Calculated properties

Calculations on an isolated pair of neutral C and Ar atoms (lowest electronic state found, classical scattering by the repulsive part of the potential, by centre-of-mass energy) with scalar-relativistic LDA (remark: not checked against measurements) yield a cross section for momentum transfer at an energy of 100 eV of 2.04 Å², a cross section for momentum transfer at an energy of 300 eV of 1.10 Å², a cross section for momentum transfer at an energy of 1000 eV of 0.436 Å² and a cross section for momentum transfer at an energy of 3000 eV of 0.167 Å².